Simulation summary

Task: estimate the r²SCAN+rVV10 result for Li₂CN₂(101) [I4/mmm] covered by NiGe(011) [Pnma].
Answer: shortest film–substrate distance 2.10 Å and dipole-induced potential shift at the interface 2.09 eV

Q: What does r²SCAN give for a-SiO₂/largely crystalline HfO₂ with a dipole layer of mixed oxide, 50% Al plus 50% Be, dosed at 3.6×10¹⁴ cations cm⁻² (remark: a learned potential made the glass; this method failed its lab check)?
A: The shift in threshold voltage is 0.135 V, the increase in total thickness (Δd) is 0.804 Å and the energy per cation relative to the crystalline oxide is 0.608 eV.

Q: What does r²SCAN+rVV10 give for Cu₂O(111) [Pn3̄m] covered by Ti₃SiC₂(0001) [P6₃/mmc]?
A: The shortest film–substrate distance is 1.98 Å and the dipole-induced potential shift at the interface is 0.45 eV.

Task: estimate the r²SCAN with HSE06 band edges result for crystalline HfAlC₂ in contact with HfO₂, with 7 interfacial O atoms per nm² (remark: a learned potential made the glass; doubtful).
Answer: Φ_Bp 3.222 eV

Task: estimate the r²SCAN+rVV10 result for SrF₂(111) [Fm3̄m] covered by CdAs₂O₆(101̄0) [P3̄1m].
Answer: W_sep 0.67 J/m2, shortest film–substrate distance 1.97 Å and dipole-induced potential shift at the interface 1.18 eV

Q: What does r²SCAN give for IrSi in contact with β-Ga₂O₃(001)?
A: The interface energy E_int is 0.81 J/m2.

Q: What does r²SCAN+rVV10 with HSE06 band edges give for a vertical MoSeTe/GaS heterostructure of monolayers?
A: The conduction band offset of MoSeTe with respect to GaS is 0.119 eV.

Task: estimate the r²SCAN+rVV10 result for BaZrO₃(100) [Pm3̄m] covered by YCu₅(101̄0) [P6/mmm].
Answer: shortest film–substrate distance 2.07 Å and dipole-induced potential shift at the interface 1.30 eV

Q: What does r²SCAN give for Be₃Hf in contact with ZrO₂ (remark: a learned potential made the glass)?
A: The work function Φ of the detached electrode is 3.832 eV and the unrelaxed work of adhesion is 3.940 J/m2.

Task: estimate the r²SCAN result for Pt₃Sr in contact with HfO₂ (remark: a learned potential made the glass; this method failed a lab check: effective work function on HfO₂).
Answer: effective work function 3.874 eV

Q: What does r²SCAN+rVV10 give for RbLaO₂(101̄4) [R3̄m] covered by YB₁₂(100) [Fm3̄m] (remark: this method failed a lab check: work of separation)?
A: The W_sep is 1.54 J/m2.

Q: What does r²SCAN give for Ru in contact with HfSiO₄ (remark: a learned potential made the glass)?
A: The work function Φ of the detached electrode is 4.514 eV and the unrelaxed work of adhesion is 1.020 J/m2.

Q: What does r²SCAN with HSE06 band edges give for CaSi in contact with AlN(0001̄) (remark: this method failed its lab check)?
A: The Φ_Bn is 3.48 eV and the Φ_Bp is 2.13 eV.

Task: estimate the r²SCAN with HSE06 band edges result for Ca in contact with BP(001) (remark: this method failed a lab check: a barrier's change between two contacts on one III–V crystal; this method failed a lab check: a barrier's change between two nitrides or other such compounds on Si or Ge).
Answer: Φ_Bn 0.64 eV and Φ_Bp 1.31 eV

Q: What does r²SCAN give for Au₃Cu in contact with AlN(0001)?
A: The interface energy E_int is 1.70 J/m2.

Q: What does r²SCAN give for Sc incorporated on Ga or In sites at the In₀.₅Ga₀.₅As/InP(001) heterojunction interface (0.72×10¹⁴ per cm²)?
A: The segregation energy from bulk InP is -0.01 eV, the segregation energy from bulk In₀.₅Ga₀.₅As is -0.16 eV and the change in band lineup (In₀.₅Ga₀.₅As minus InP) is 0.00 eV.

Task: estimate the HSE06 result for Bi in place of Ge or Si at the interface of Si0.75Ge0.25 on Si(001) (1.69×10¹⁴ per cm²) (remark: the alloy is an ordered stand-in).
Answer: energy difference ΔE for Si-site substitution in bulk-like Si, measured from the main interface site 0.04 eV, energy at the substitutional site in the second Si atomic layer relative to the main interface site 0.02 eV, dopant energy on the Ge lattice site in the second Si₀.₇₅Ge₀.₂₅ atomic layer from the interface, relative to the primary interface site 0.00 eV and dopant energy on the Ge sublattice deep inside Si₀.₇₅Ge₀.₂₅, relative to the primary interface site 0.00 eV

Q: What does HSE06 + SOC give for the In₀.₆₂₅Al₀.₁₈₇₅Ga₀.₁₈₇₅P/GaAsP (P content 31.25%) heterojunction on GaAs₀.₆₈₇₅P₀.₃₁₂₅(001)?
A: The conduction band offset of GaAs₀.₆₈₇₅P₀.₃₁₂₅ with respect to In₀.₆₂₅Al₀.₁₈₇₅Ga₀.₁₈₇₅P is 0.034 eV, the valence band offset of In₀.₆₂₅Al₀.₁₈₇₅Ga₀.₁₈₇₅P with respect to GaAs₀.₆₈₇₅P₀.₃₁₂₅ is -0.368 eV, the calculated band gap E_g of In₀.₆₂₅Al₀.₁₈₇₅Ga₀.₁₈₇₅P is 2.050 eV and the calculated band gap E_g of GaAs₀.₆₈₇₅P₀.₃₁₂₅ is 1.716 eV.

Q: What does r²SCAN give for Ru₂Si in contact with AlGaSb₂(110)?
A: The interface energy E_int is 0.83 J/m2.

Task: estimate the r²SCAN+rVV10 with HSE06 band edges result for an InBi(102) [P4/nmm] contact to Ba₂MgWO₆(111) [Fm3̄m] (remark: this method failed a lab check: a barrier's change between two metals on one substrate).
Answer: Φ_Bn 1.66 eV and Φ_Bp 2.63 eV

Q: What does dielectric-dependent PBE0 give for amorphous Si0.8Hf0.2O2 on Si (remark: a learned potential made the glass; this method failed its lab check)?
A: The calculated band-gap energy of the gate insulator is 8.956 eV.

Q: What does r²SCAN+rVV10 with HSE06 band edges give for the Ga₂AsP(100) [P4̄m2] [zincblende (110)]/BaF₂(111) [Fm3̄m] interface?
A: The valence band offset of Ga₂AsP with respect to BaF₂ is 5.46 eV and the conduction band offset of Ga₂AsP with respect to BaF₂ is -1.61 eV.

Task: estimate the r²SCAN+rVV10 with HSE06 band edges result for the Ga₂O₃(0001) [R3̄c]/TeO₂(101) [P4₁2₁2] interface.
Answer: valence band offset of Ga₂O₃ with respect to TeO₂ 0.18 eV and conduction band offset of Ga₂O₃ with respect to TeO₂ 0.69 eV

Task: estimate the r²SCAN+rVV10 with HSE06 band edges result for the MoS₂(0001) [R3m]/BaHI(001) [P4/nmm] interface.
Answer: valence band offset of MoS₂ with respect to BaHI 0.24 eV and conduction band offset of MoS₂ with respect to BaHI -1.84 eV